Q: What does MACE-MPA-0+D3(BJ) (machine-learned potential) give for a nanosheet of gamma-HAlO2 in Cmc21 (3 layers)?
A: The cleavage energy is 1.09 J/m^2.

Q: What does PBE+D3(BJ) give for a nanosheet of Al2TeSe in R3m (2 layers)?
A: The cleavage energy is 0.29 J/m^2.

Task: estimate the PBE+D3(BJ) result for a sheet of WSSe in R3m (2 layers).
Answer: cleavage energy 0.63 J/m^2

Task: estimate the PBE+D3(BJ) result for a sheet of NbWS4 in Cm (2 layers).
Answer: cleavage energy 0.65 J/m^2

Q: What does PBE+D3(BJ) give for a nanosheet of tolbachite (CuCl2) (2 layers)?
A: The cleavage energy is 0.22 J/m^2.

Q: What does r2SCAN+D3(BJ) give for a nanosheet of Mo2S3Se in Cm (2 layers)?
A: The cleavage energy is 0.47 J/m^2.

Task: estimate the PBE+D3 result for a nanosheet of SnGeSb4Te8 in Cm (1 layer).
Answer: cleavage energy 0.45 J/m^2

Task: estimate the DFT (LDA) result for a nanosheet of Mo2Se3Te in Cm (2 layers).
Answer: cleavage energy 0.25 J/m^2